DFT results

## Pt3 Ti2 (C2/m, No. 12)
MACE-MPA-0 (machine-learned potential) results
G_VRH: 76.02 GPa
E_Hill: 203.1 GPa
VRH Poisson's ratio: 0.336
vL (polycrystal): 4.607 km s⁻¹
speed of sound (shear waves, polycrystal): 2.292 km s⁻¹
Debye temperature ΘD from the average sound velocity: 306.3 K

## Ni2 Rh1 Ta1 (I-4m2, No. 119)
MACE-MPA-0 (machine-learned potential) results
G_VRH: 104.0 GPa
E_Hill: 271.1 GPa
elastic stiffness coefficient c11: 335.5 GPa
elastic stiffness coefficient c12: 203.0 GPa
elastic stiffness coefficient c13: 171.0 GPa
elastic stiffness coefficient c33: 310.8 GPa